DD-PBE0 on HSE06 geometries gives the Sn-F pair (Sn_Si–Fᵢ) in Si (charge 0, spin 1/2, about Cs symmetry, nucleus: Si with 4 Si at 2.33 to 2.37 Å, 3.22 Å from the atom with the most spin, mean of 2 alike) (remark: this charge is never the stable one; probably depends on the cell's size) a spin density integrated over the atom's Voronoi cell of 0.020 electrons.